Computed values

HSE06 run on La2YIn3S6 in C2/m, biaxial ε∥ = +1.5%, (010) plane finished: calculated min. direct gap = 2.329 eV, directionally averaged hole effective mass (harmonic mean) = 0.345 m0, strain energy per atom = 2.973 meV atom⁻¹, average in-plane stress (tensile positive) = 1.203 GPa
OFR2 run on CaOsN3 in Cmcm finished: near-Fermi-level density of states (DOS, window half-width ≈ 0.2 eV) = 0.438 states/eV per atom
N12 run on HgGeZn2Te4 in C2/m, in the unit cell of HgSnZn2Te4 finished: near-Fermi-level density of states (DOS, window half-width ≈ 0.2 eV) = 0.344 states/eV per atom
r²SCAN run on V3SnC in Cmcm finished: formation energy per atom = -0.35 eV atom⁻¹
SevenNet-0 (machine-learned potential) run on Fe2PdNi5 in Pmmm finished: formation energy per atom = 0.00 eV atom⁻¹
MN12-SX run on NiCdF6 in R-3, +2% uniaxial deformation along [0001], cell otherwise fixed finished: calculated min. direct gap = 4.350 eV
WC run on germanium disulfide in P3121 finished: elastic tensor component C44 = 15.83 GPa
rev-vdW-DF2 run on ordered Ge0.25Sn0.75S1.75Te0.25 in P3m1 finished: V/N = 23.1 A^3/atom
HSEsol run on SnPtO4 in Cmmm, biaxial ε∥ = -1.5%, (100) plane finished: V/N = 10.9 A^3/atom
HSE06 run on CaFeF5 in Immm finished: calculated bandgap energy = 5.00 eV
r²SCAN run on Fe6Co5Ni in Immm finished: near-Fermi-level density of states (DOS, window half-width ≈ 0.4 eV) = 0.619 states/eV per atom, spin polarization around the Fermi energy = -57.25 %, largest on-site spin moment = 3.106 μ_B
TASK run on C11H15CuCl2N2O2 in P1 finished: calculated bandgap energy = 0.75 eV
r²SCAN+D3(BJ) run on C14N2H6SeS in P1, at 1.5 GPa finished: unit cell dimension a = 3.660 Å, b lattice parameter = 5.660 Å, cell length c = 12.12 Å, volumetric mass density = 2.098 g/cm3, mean distance to the closest neighbouring atom = 1.252 Å, d_min(Se–first shell) = 1.860 Å
r²SCAN run on Cu2AlBO4 in I-4 finished: formation energy per atom = -1.91 eV atom⁻¹
PET-OMat-S+D3(BJ) (machine-learned potential) run on TlGaSSe in P3m1, uniaxial strain ε = +0.75% along [1-100] finished: strain energy per atom = 0.246 meV atom⁻¹, axial stress under uniaxial loading (tensile positive) = 0.418 GPa
rSCAN run on gamma-zirconium monohydride, biaxial ε∥ = +0.8%, (001) plane finished: strain energy per atom = 0.789 meV atom⁻¹, average in-plane stress (tensile positive) = 1.406 GPa
r²SCAN run on CoNiPt2 in P-6m2 finished: magnetization M = 0.88 μB/atom
HSE06 run on Ba3In2As2P2 in Cm, biaxial ε∥ = +1.5%, (001) plane finished: calculated min. direct gap = 1.129 eV, strain energy per atom = 2.037 meV atom⁻¹, average in-plane stress (tensile positive) = 0.690 GPa
r²SCAN run on V3Pt5 in P4/mmm finished: unit cell dimension a = 2.717 Å, cell length c = 15.53 Å, volumetric mass density = 16.34 g/cm3, mean distance to the closest neighbouring atom = 2.652 Å
r²SCAN run on aluminum antimonide in Cmcm (remark: doubtful: it relaxed to a cell whose proportions differ from the given one's by over 8%) finished: near-Fermi-level density of states (DOS, window half-width ≈ 0.2 eV) = 0.378 states/eV per atom, mean magnitude of the group velocity on the Fermi surface = 7.574 10⁵ m/s, ΔE (vs. Cm phase) = -148.9 meV atom⁻¹
HSE06 run on CdPb2SnTe3S in Pm finished: calculated bandgap energy = 0.18 eV
PBEsol run on Ni7Pt2 in P-62m finished: formation energy per atom = 0.07 eV atom⁻¹
vdW-DF-cx+SOC run on AuCu3-type PuAl3, biaxial ε∥ = +1.5%, (001) plane finished: near-Fermi-level density of states (DOS, window half-width ≈ 0.4 eV) = 1.116 states/eV per atom, largest on-site spin moment = 4.653 μ_B, largest single-atom μ_orb (magnitude) = 1.952 μ_B
PET-MAD-S 1.6 (machine-learned potential) run on LaGaTeSe in Pm finished: bulk modulus = 51 GPa